Calculated properties

At the r2SCAN level, Zr₃Ru₃Ge₂B in P6̄2m shows a lowest intraband plasma frequency over all polarization directions of 1.34 eV, a highest Drude plasma frequency along any direction of 5.81 eV, a ħω_p,a of 1.34 eV, a b-axis plasma frequency of 1.34 eV, a plasma frequency ωp along c of 5.81 eV and a root-mean-square Fermi speed ⟨v_F²⟩^(1/2) of 4.58 10⁵ m/s.